We ran r2SCAN+rVV10 on Pt3SSe3Te2 (Cm, No. 8) and found that its density of states within about 0.2 eV of the Fermi level is 0.201 states/eV per atom. We ran r2SCAN on Mn2Pd5Cu (I4/mmm) and found that its density of states within about 0.2 eV of the Fermi level is 0.573 states/eV per atom, its spin polarisation near the Fermi level is -24.71 % and its largest spin moment on one atom is 4.138 μB. When NiPtCoFe (Pmmm, No. 47) is calculated with WC, the density of states within about 0.2 eV of the Fermi level is 0.750 states/eV per atom, the mean Fermi velocity is 3.609 10⁵ m/s, the spin polarisation near the Fermi level is -34.88 % and the largest spin moment on one atom is 2.869 μB. We ran r2SCAN on Mg7Pt (Fm-3m, No. 225) and found that its density of states within about 0.2 eV of the Fermi level is 0.347 states/eV per atom. We ran PBEsol on ErZrBi (P4/nmm) (at 1.5 GPa) (remark: doubtful: the cells may be in different spin or electronic states, so their differences needn't come from the stated change) and found that its density of states within about 0.2 eV of the Fermi level is 3.311 states/eV per atom, its spin polarisation near the Fermi level is -80.84 % and its largest spin moment on one atom is 2.415 μB. We ran MS0 on PdNiBaP4 (I-4m2, No. 119) and found that its density of states within about 0.2 eV of the Fermi level is 0.355 states/eV per atom. We ran PBEsol on CuCaO2 (Cmmm, No. 65) (ε = +1.5% along [001], all other strain components zero) and found that its density of states within about 0.2 eV of the Fermi level is 0.270 states/eV per atom, its energy relative to the unstrained cell is 1.502 meV/atom and its uniaxial stress, positive in tension is 2.766 GPa. We ran HISS on Ga4Ti2Hf (Immm, No. 71) and found that its density of states within about 0.2 eV of the Fermi level is 0.324 states/eV per atom. When Ni2PdPt2Co3 (Pmmm, No. 47) is calculated with LDA, the density of states within about 0.2 eV of the Fermi level is 1.232 states/eV per atom, the spin polarisation near the Fermi level is -66.32 % and the largest spin moment on one atom is 1.879 μB. When InCa3 (Cmcm, No. 63) is calculated with BEEF-vdW, the density of states within about 0.2 eV of the Fermi level is 0.965 states/eV per atom. We ran r2SCAN on Ni2Pt2CoMn (P2/m, No. 10) and found that its density of states within about 0.2 eV of the Fermi level is 0.638 states/eV per atom, its spin polarisation near the Fermi level is -43.04 %, its shear modulus (Hill average) is 81.87 GPa, its Young's modulus (Hill average) is 215.2 GPa, its largest spin moment on one atom is 3.814 μB and its Poisson's ratio (Hill average) is 0.314. When MgTi2Pt4Zn (R-3m) is calculated with r2SCAN+SOC, the density of states within about 0.2 eV of the Fermi level is 0.643 states/eV per atom. We ran BLYP on Cu7AuIn (Imm2) and found that its density of states within about 0.2 eV of the Fermi level is 0.287 states/eV per atom. We ran AM05 on Zn5Sc (P6/mmm, No. 191) and found that its density of states within about 0.2 eV of the Fermi level is 0.362 states/eV per atom. We ran r2SCAN-L on Al4CuNiRh2 (Amm2, No. 38) (at 20 GPa) and found that its density of states within about 0.2 eV of the Fermi level is 0.354 states/eV per atom. When FeTi2N (P6_3/mmc, No. 194) is calculated with HSE06, the density of states within about 0.2 eV of the Fermi level is 0.246 states/eV per atom, the spin polarisation near the Fermi level is 25.91 % and the largest spin moment on one atom is 2.337 μB. We ran WC on Pd6FeHf (P4/mmm, No. 123) (-2.4% biaxial strain parallel to (001)) and found that its density of states within about 0.2 eV of the Fermi level is 0.458 states/eV per atom, its spin polarisation near the Fermi level is -17.25 % and its largest spin moment on one atom is 3.368 μB. We ran r2SCAN on Pt2CoNiAl6 (Pm) and found that its density of states within about 0.2 eV of the Fermi level is 0.301 states/eV per atom. We ran r2SCAN+rVV10 on In2CuSnNi2 (P-6m2, No. 187) and found that its density of states within about 0.2 eV of the Fermi level is 0.546 states/eV per atom. When Zr2CoPtCu2Ga2 (P-4m2) is calculated with PBEsol, the density of states within about 0.2 eV of the Fermi level is 0.645 states/eV per atom. When Zr3SSe2Te3 (P3m1, No. 156) is calculated with SCAN, the density of states within about 0.2 eV of the Fermi level is 0.134 states/eV per atom. We ran HSE06 on Sn2Ni3CoY4 (Cm, No. 8) (-0.5% biaxial strain parallel to (010)) and found that its density of states within about 0.2 eV of the Fermi level is 0.408 states/eV per atom, its energy relative to the unstrained cell is 0.393 meV/atom and its mean in-plane stress, positive in tension is -0.732 GPa. We ran mBEEF on Ge2TiSe2Te2 (C2/m, No. 12) (remark: doubtful: the cell's symmetry or starting geometry may have kept it from a lower structure) and found that its density of states within about 0.2 eV of the Fermi level is 0.267 states/eV per atom. When TiNb4C4 (I4/m) (-1% uniaxial strain along [110]) is calculated with PBEsol, the density of states within about 0.2 eV of the Fermi level is 0.482 states/eV per atom, the energy relative to the unstrained cell is 1.541 meV/atom and the uniaxial stress, positive in tension is -4.161 GPa. When Hf2MnOs3 (R-3m) (on the lattice of Hf2MnFe3) is calculated with r2SCAN, the density of states within about 0.2 eV of the Fermi level is 0.808 states/eV per atom. We ran PBEsol on FeB-type TiB and found that its density of states within about 0.2 eV of the Fermi level is 0.500 states/eV per atom. We ran PBEsol on Al4AuCo3 (P3m1, No. 156) and found that its density of states within about 0.2 eV of the Fermi level is 0.831 states/eV per atom, its spin polarisation near the Fermi level is -40.12 % and its largest spin moment on one atom is 1.398 μB. We ran r2SCAN on GaZn7Ba2 (P-4m2, No. 115) and found that its density of states within about 0.2 eV of the Fermi level is 0.605 states/eV per atom. We ran r2SCAN on ZnAu3V2 (P4/mmm, No. 123) (lattice fixed to that of V2Pt3Zn) and found that its density of states within about 0.2 eV of the Fermi level is 0.818 states/eV per atom. We ran TPSS on CrRu3 (Imm2) and found that its density of states within about 0.2 eV of the Fermi level is 1.005 states/eV per atom and its mean Fermi velocity is 4.042 10⁵ m/s. We ran PBEsol on Pd2CoLa3Mg3 (P-62m, No. 189) and found that its density of states within about 0.2 eV of the Fermi level is 0.773 states/eV per atom. When SnIn2Cu4Sb (Pm, No. 6) is calculated with PBEsol, the density of states within about 0.2 eV of the Fermi level is 0.339 states/eV per atom.